Al2NiRu (Fm-3m, No. 225) by r2SCAN -> near-Fermi-level density of states (DOS, window half-width ≈ 0.2 eV) 0.376 states/eV per atom, average vF 4.514 10⁵ m/s